Simulation summary

DFT-HSE06 gives Sr6UO8 [Fm-3m] a magnitude of the largest U magnetic moment within atomic spheres of 1.64 μ_B.
DFT-HSE06 gives NdS2 [P21/c] (remark: 4f levels left out) a calculated E_gap of 1.08 eV.
r2SCAN+rVV10 gives Ba2MnS4 [I4/mmm] a reflectivity (450 nm) of 35 %, a reflectivity (550 nm) of 27 %, a reflectivity (633 nm) of 25 % and a reflectivity (650 nm) of 25 %.
r2SCAN+rVV10 predicts that Na3LaNp2Se6 [C2/m] has a mean Bader charge on sodium atoms of 0.86 e, a mean Bader charge on lanthanum atoms of 1.82 e, a mean Bader charge on neptunium atoms of 1.79 e and a mean Bader charge on selenium atoms of -1.33 e.
DFT-r2SCAN gives Y4CoGa3 [Pmm2] a calculated E_gap of 0.00 eV.
DFT-r2SCAN predicts that CaAsO3 [Cmcm] has a NN As–O separation of 1.73 Å and a NN Ca–O separation of 2.38 Å.
DFT-r2SCAN gives CsK2Au3 [P4/mmm] an energy above the hull (EAH) of 29 meV per atom, a cohesive energy Ec of 2.43 eV atom⁻¹, a ρ_calc of 6.76 g cm⁻³ and a ΔEf with SOC of -0.260 eV atom⁻¹.
DFT-r2SCAN gives AcMnOTe2 [C2/m] a formation energy from the elements of -1.84 eV atom⁻¹.